Compound	Symmetry	Case	Functional	Remark	Surface energy [J m⁻²]
trigonal In2Ag3Au3(11-20)	#156	5.9-Å-thick slab	r2SCAN	doubtful: it includes the strain energy of another functional's geometry	0.7
L12 Pt3Co(111)	-	4.4-Å-thick slab	r2SCAN	doubtful	1.8